DFT results

Formula & Space group & Case & Theory & Remark & Result \\
\hline
reaction chd* → cyclo[CH2CHCHCHCHCH]* + H* on Ru(0001) precovered with 1.3 dmbd per nm² & - & 1.59 nm² cell, chd: 1,3-cyclohexadiene, dmbd: 2,3-dimethylbutadiene & RPBE//rev-vdW-DF2 & - & barrier height from the adsorbed reactant to the transition state 0.15 eV \\
monoclinic HfO2(010) between Pt(111) electrodes & - & Hf atom (bonded to 7 O at 2.08 to 2.22 Å; 1.9 Å from the defect's centre; 5.1 Å into the monoclinic HfO2(010) from the electrode's outer plane) at an O vacancy (4.1 Å into the monoclinic HfO2(010) from the electrode's outer plane) in a stack & LAK ΔSCF on r²SCAN geometries & atoms' shifts narrowly missed their lab check; one small model of the interface; atoms move off their sites; the defect has rebonded away from its first site; the oxide's binding energies are probably too high & Hf 4f XPS binding energy difference (solid vs. Fermi level minus gas-phase HfF4 vs. vacuum level) -8.36 eV \\
NbN & P-6m2 & Fe on N's site & PBEsol on r²SCAN geometries & not checked against measurements & defect formation energy of dissolved Fe, chemical potentials set by bulk Fe and N2 8.32 eV \\
β-Si3N4(0001) with a mixed termination of 6.0 NH2 nm⁻² and 6.0 NH nm⁻² & - & etch step (*N)2ZrF2 + HF(g) → (*N)ZrF3 + *NH (HF breaking the Zr-N back bond; once the site has reacted with 1 HF; Zr in place of the reacting Si atom; the site also has a dative bond to *NH; the site also has a dative bond to *NH2), 1.50 nm² supercell & r²SCAN+rVV10 & the saddle covers only a later part of the step; the saddle may be that of another motion; charges from the smooth valence density & total Bader charge Q of the gas-derived atoms in the TS structure -0.31 e \\